Computed values

Cr2RhWO8 (Cmmm); r2SCAN+U shifted to the HSE06 gap; refractive index along the a axis at 589 nm 0.31; n (E ∥ b, λ = 589 nm) 2.62; refractive index n in the crystallographic c direction at λ = 589 nm 4.07
BiSc2IrO8 (Cmmm); r2SCAN shifted to the HSE06 gap; refractive index along the a axis at 589 nm 3.03; n (E ∥ b, λ = 589 nm) 2.56; refractive index n in the crystallographic c direction at λ = 589 nm 3.14
C16H12N2 (P21/c); r2SCAN+rVV10 shifted to the HSE06 gap; principal index of refraction at λ = 589 nm with vibration direction 15° from c 1.59; n (E ∥ b, λ = 589 nm) 1.81; real part of the refractive index at 589 nm with the electric field 43° off the a axis 2.21
Ba3InSb3 (Cmce); r2SCAN+rVV10 shifted to the HSE06 gap; refractive index along the a axis at 589 nm 3.56; n (E ∥ b, λ = 589 nm) 3.59; refractive index n in the crystallographic c direction at λ = 589 nm 3.51
CdS (Pmmn); r2SCAN+rVV10 shifted to the HSE06 gap; refractive index along the a axis at 589 nm 2.44; n (E ∥ b, λ = 589 nm) 2.46; refractive index n in the crystallographic c direction at λ = 589 nm 2.37; vs experiment: CdS (P63mc): refractive index = 2.34 (single crystal, at 1150 nm, along c); CdS (hexagonal, P63mc): refractive index = 2.32 (single crystal, at 1150 nm, in the basal plane)
NaZnVO4 (I-4); r2SCAN shifted to the HSE06 gap; refractive index at 589 nm (E ⊥ c) 1.83; refractive index n in the crystallographic c direction at λ = 589 nm 1.84
BaCaTe2 (I41/amd); r2SCAN+rVV10 shifted to the HSE06 gap; refractive index at 589 nm (E ⊥ c) 2.58; refractive index n in the crystallographic c direction at λ = 589 nm 2.59
Cs2Cu2NpSe4 (C2/m); r2SCAN+rVV10 shifted to the HSE06 gap; RI at 589 nm (close to the ab-plane normal) 2.50; n (E ∥ b, λ = 589 nm) 3.00; real part of the refractive index at 589 nm with the electric field 3° off the a axis 3.78
Ba5In2Sb6 (Pbam); r2SCAN+rVV10 shifted to the HSE06 gap; refractive index along the a axis at 589 nm 3.76; n (E ∥ b, λ = 589 nm) 3.69; refractive index n in the crystallographic c direction at λ = 589 nm 3.94
RbPdH (Cmcm); r2SCAN shifted to the HSE06 gap; refractive index along the a axis at 589 nm 2.39; n (E ∥ b, λ = 589 nm) 2.27; refractive index n in the crystallographic c direction at λ = 589 nm 3.33
Ba3SrPa2N6 (C2/m); r2SCAN shifted to the HSE06 gap; principal index of refraction at λ = 589 nm with vibration direction 40° from c 2.88; n (E ∥ b, λ = 589 nm) 2.97; real part of the refractive index at 589 nm with the electric field 24° off the a axis 3.01
Na3YBi2Se6 (C2/m); r2SCAN shifted to the HSE06 gap with spin–orbit coupling; RI (λ = 589 nm, ⊥ ab plane) 3.47; n (E ∥ b, λ = 589 nm) 4.38; refractive index along the a axis at 589 nm 4.39
C10H12CoN2O8S2 (C2/c); r2SCAN+rVV10 shifted to the HSE06 gap; n (E ∥ b, λ = 589 nm) 1.62; refractive index along the a axis at 589 nm 1.63; RI (λ = 589 nm, ⊥ ab plane) 1.74
SrYbI2F2 (P4mm); r2SCAN shifted to the HSE06 gap with spin–orbit coupling; refractive index at 589 nm (E ⊥ c) 1.95; refractive index n in the crystallographic c direction at λ = 589 nm 1.87
C8H10O4 (P-1); r2SCAN+rVV10 shifted to the HSE06 gap; principal index of refraction at λ = 589 nm with vibration direction 23° from c 1.50; real part of the refractive index at 589 nm with the electric field 23° off the b axis 1.70; real part of the refractive index at 589 nm with the electric field 35° off the a axis 2.37
La3CuSe6 (P21/m); r2SCAN+rVV10 shifted to the HSE06 gap; refractive index (589 nm, nearly ⊥ bc plane) 2.93; principal index of refraction at λ = 589 nm with vibration direction 6° from c 2.98; n (E ∥ b, λ = 589 nm) 6.79
SrSb2S4 (P21/c); r2SCAN+rVV10 shifted to the HSE06 gap; principal index of refraction at λ = 589 nm with vibration direction 34° from c 3.12; n (E ∥ b, λ = 589 nm) 3.25; real part of the refractive index at 589 nm with the electric field 24° off the a axis 3.71
Cs3YPu2Se6 (C2/m); r2SCAN+rVV10 shifted to the HSE06 gap; RI at 589 nm (close to the ab-plane normal) 2.20; real part of the refractive index at 589 nm with the electric field 3° off the a axis 2.37; n (E ∥ b, λ = 589 nm) 2.40
YCoO3 (Pnma); r2SCAN+U shifted to the HSE06 gap; refractive index along the a axis at 589 nm 2.50; n (E ∥ b, λ = 589 nm) 2.45; refractive index n in the crystallographic c direction at λ = 589 nm 2.46
TlTmS2 (R-3m); r2SCAN+rVV10 shifted to the HSE06 gap; refractive index at 589 nm (E ⊥ c) 2.73; refractive index n in the crystallographic c direction at λ = 589 nm 2.86
NaCuIn2Se4 (I-4); r2SCAN+rVV10 shifted to the HSE06 gap; refractive index at 589 nm (E ⊥ c) 2.91; refractive index n in the crystallographic c direction at λ = 589 nm 2.75
alpha-BeI2 (Ibam); r2SCAN shifted to the HSE06 gap with spin–orbit coupling; refractive index along the a axis at 589 nm 2.01; n (E ∥ b, λ = 589 nm) 2.02; refractive index n in the crystallographic c direction at λ = 589 nm 2.09; vs experiment: refractive index = 1.954 (orthorhombic, at 589 nm, middle principal value), refractive index = 1.952 (orthorhombic, at 589 nm, least principal value)
Bi2V3(PO4)6 (P1); r2SCAN+U shifted to the HSE06 gap; real part of the refractive index at 589 nm with the electric field 13° off the a axis 1.98; principal index of refraction at λ = 589 nm with vibration direction 42° from c 2.13; real part of the refractive index at 589 nm with the electric field 32° off the b axis 2.57
Cs2LiTi3F12 (R-3m); r2SCAN+U shifted to the HSE06 gap; refractive index at 589 nm (E ⊥ c) 1.50; refractive index n in the crystallographic c direction at λ = 589 nm 1.55